Simulation summary

amorphous InGaZnO4, Ga atom (bonded to 4 O at 1.83 to 1.87 Å), defect-free, quenched sample 2 by HSE06 on r²SCAN geometries (remark: such values missed their lab check; a learned potential made the glass) -> ⁷¹Ga C_Q -16.1 MHz
amorphous In-Ga oxide (In:Ga = 1:1), Ga atom (bonded to 4 O at 1.84 to 1.90 Å) (the lower in coupling of 2 such), defect-free, quenched sample 1 by r²SCAN with semicore states (remark: such values missed their lab check; a learned potential made the glass; the sign means little, as η is near 1) -> ⁷¹Ga C_Q -10.7 MHz